According to scalar-relativistic r2SCAN, an isolated system of one neutral helium atom and one neutral tellurium atom (lowest-energy state found, with respect to the isolated atoms) (remark: not checked against measurements) has a pair potential V(r) at r = 0.1 Å of 6964.6 eV, a pair potential V(r) at r = 0.125 Å of 4812.9 eV, a pair potential V(r) at r = 0.15 Å of 3515.1 eV, a pair potential V(r) at r = 0.2 Å of 2099.5 eV, a pair potential V(r) at r = 0.25 Å of 1355.1 eV and a pair potential V(r) at r = 0.3 Å of 906.0 eV.
At the scalar-relativistic Hartree-Fock level, an isolated system of one neutral nitrogen atom and one neutral gold atom (lowest-energy state found, with respect to the isolated atoms) (remark: not checked against measurements) shows a pair potential V(r) at r = 0.5 Å of 859.1 eV, a pair potential V(r) at r = 0.6 Å of 473.8 eV, a pair potential V(r) at r = 0.7 Å of 266.2 eV, a pair potential V(r) at r = 0.8 Å of 153.9 eV, a pair potential V(r) at r = 0.9 Å of 91.65 eV and a pair potential V(r) at r = 1 Å of 55.76 eV.
At the scalar-relativistic ωB97M-V level, an isolated pair of neutral Sc and Zn atoms (lowest electronic state found, relative to the separate atoms) (remark: not checked against measurements) shows a pair potential V(r) at r = 1.1 Å of 57.46 eV, a pair potential V(r) at r = 1.2 Å of 38.23 eV, a pair potential V(r) at r = 1.3 Å of 25.97 eV, a pair potential V(r) at r = 1.4 Å of 18.03 eV, a pair potential V(r) at r = 1.5 Å of 12.66 eV and a pair potential V(r) at r = 1.6 Å of 9.023 eV.
At the scalar-relativistic r2SCAN level, an isolated pair of neutral N and Xe atoms (lowest electronic state found, relative to the separate atoms) (remark: not checked against measurements) shows a pair potential V(r) at r = 3 Å of 0.082 eV and a pair potential V(r) at r = 3.25 Å of 0.023 eV.
At the scalar-relativistic Hartree-Fock level, an isolated system of one neutral tantalum atom and one neutral rhenium atom (lowest-energy state found, with respect to the isolated atoms) (remark: not checked against measurements) shows a pair potential V(r) at r = 0.45 Å of 7245.2 eV, a pair potential V(r) at r = 0.5 Å of 5086.7 eV, a pair potential V(r) at r = 0.6 Å of 2571.2 eV, a pair potential V(r) at r = 0.7 Å of 1383.2 eV, a pair potential V(r) at r = 0.8 Å of 780.6 eV and a pair potential V(r) at r = 0.9 Å of 452.5 eV.
At the scalar-relativistic r2SCAN level, an isolated pair of neutral Nb and Pd atoms (lowest electronic state found, relative to the separate atoms) (remark: not checked against measurements) shows a pair potential V(r) at r = 1.3 Å of 43.35 eV, a pair potential V(r) at r = 1.4 Å of 25.63 eV, a pair potential V(r) at r = 1.5 Å of 14.53 eV, a pair potential V(r) at r = 1.6 Å of 7.601 eV, a pair potential V(r) at r = 1.8 Å of 0.683 eV and a pair potential V(r) at r = 2 Å of -1.868 eV.
According to scalar-relativistic ωB97M-V, an isolated system of one neutral boron atom and one neutral bromine atom (lowest-energy state found, with respect to the isolated atoms) (remark: not checked against measurements) has a pair potential V(r) at r = 0.9 Å of 57.88 eV, a pair potential V(r) at r = 1 Å of 35.18 eV, a pair potential V(r) at r = 1.1 Å of 20.12 eV, a pair potential V(r) at r = 1.2 Å of 10.35 eV, a pair potential V(r) at r = 1.3 Å of 4.127 eV and a pair potential V(r) at r = 1.4 Å of 0.256 eV.
According to scalar-relativistic CCSD(T), a neutral Cd atom interacting with a second neutral Cd atom in vacuum (lowest-energy state found, with respect to the isolated atoms) (remark: not checked against measurements) has a pair potential V(r) at r = 1.8 Å of 9.982 eV, a pair potential V(r) at r = 2 Å of 4.574 eV, a pair potential V(r) at r = 2.2 Å of 2.134 eV, a pair potential V(r) at r = 2.4 Å of 1.004 eV, a pair potential V(r) at r = 2.6 Å of 0.469 eV and a pair potential V(r) at r = 2.8 Å of 0.211 eV.
At the scalar-relativistic ωB97M-V level, an isolated system of one neutral sodium atom and one neutral yttrium atom (lowest-energy state found, with respect to the isolated atoms) (remark: not checked against measurements) shows a pair potential V(r) at r = 1.1 Å of 58.01 eV, a pair potential V(r) at r = 1.2 Å of 40.77 eV, a pair potential V(r) at r = 1.3 Å of 28.74 eV, a pair potential V(r) at r = 1.4 Å of 20.41 eV, a pair potential V(r) at r = 1.5 Å of 14.37 eV and a pair potential V(r) at r = 1.6 Å of 10.10 eV.
At the scalar-relativistic Hartree-Fock level, an isolated system of one neutral chlorine atom and one neutral zinc atom (lowest-energy state found, with respect to the isolated atoms) (remark: not checked against measurements) shows a pair potential V(r) at r = 0.2 Å of 9618.6 eV, a pair potential V(r) at r = 0.25 Å of 5984.3 eV, a pair potential V(r) at r = 0.3 Å of 3861.0 eV, a pair potential V(r) at r = 0.35 Å of 2593.8 eV, a pair potential V(r) at r = 0.4 Å of 1819.5 eV and a pair potential V(r) at r = 0.45 Å of 1327.1 eV.
According to scalar-relativistic ωB97M-V, an isolated system of one neutral chlorine atom and one neutral platinum atom (lowest-energy state found, with respect to the isolated atoms) (remark: not checked against measurements; lacks spin-orbit coupling, which matters here) has a pair potential V(r) at r = 1 Å of 133.5 eV, a pair potential V(r) at r = 1.1 Å of 82.15 eV, a pair potential V(r) at r = 1.2 Å of 50.60 eV, a pair potential V(r) at r = 1.3 Å of 30.66 eV, a pair potential V(r) at r = 1.4 Å of 17.82 eV and a pair potential V(r) at r = 1.5 Å of 9.505 eV.
At the scalar-relativistic PBE0 level, an isolated system of one neutral aluminum atom and one neutral germanium atom (lowest-energy state found, with respect to the isolated atoms) (remark: not checked against measurements) shows a pair potential V(r) at r = 0.2 Å of 7951.9 eV, a pair potential V(r) at r = 0.25 Å of 4993.1 eV, a pair potential V(r) at r = 0.3 Å of 3266.0 eV, a pair potential V(r) at r = 0.35 Å of 2208.0 eV, a pair potential V(r) at r = 0.4 Å of 1540.4 eV and a pair potential V(r) at r = 0.45 Å of 1111.3 eV.
According to scalar-relativistic ωB97M-V, an isolated system of one neutral argon atom and one neutral molybdenum atom (lowest-energy state found, with respect to the isolated atoms) (remark: not checked against measurements) has a pair potential V(r) at r = 0.6 Å of 799.9 eV, a pair potential V(r) at r = 0.7 Å of 492.2 eV, a pair potential V(r) at r = 0.8 Å of 309.7 eV, a pair potential V(r) at r = 0.9 Å of 193.8 eV, a pair potential V(r) at r = 1 Å of 124.1 eV and a pair potential V(r) at r = 1.1 Å of 82.74 eV.
At the scalar-relativistic MP2 level, an isolated pair of neutral Mn and Co atoms (lowest electronic state found, relative to the separate atoms) (remark: not checked against measurements) shows a pair potential V(r) at r = 0.6 Å of 563.7 eV, a pair potential V(r) at r = 0.7 Å of 304.8 eV, a pair potential V(r) at r = 0.8 Å of 173.3 eV, a pair potential V(r) at r = 0.9 Å of 99.65 eV, a pair potential V(r) at r = 1 Å of 55.46 eV and a pair potential V(r) at r = 2 Å of 0.186 eV.
According to scalar-relativistic LDA, an isolated pair of neutral Mg and Ag atoms (lowest electronic state found, relative to the separate atoms) (remark: not checked against measurements) has a pair potential V(r) at r = 0.2 Å of 10210.4 eV, a pair potential V(r) at r = 0.25 Å of 6263.7 eV, a pair potential V(r) at r = 0.3 Å of 4113.9 eV, a pair potential V(r) at r = 0.35 Å of 2862.5 eV, a pair potential V(r) at r = 0.4 Å of 2050.4 eV and a pair potential V(r) at r = 0.45 Å of 1476.9 eV.
According to scalar-relativistic LDA, an isolated system of one neutral barium atom and one neutral platinum atom (lowest-energy state found, with respect to the isolated atoms) (remark: not checked against measurements; lacks spin-orbit coupling, which matters here) has a pair potential V(r) at r = 2 Å of -3.800 eV and a pair potential V(r) at r = 2.2 Å of -5.705 eV.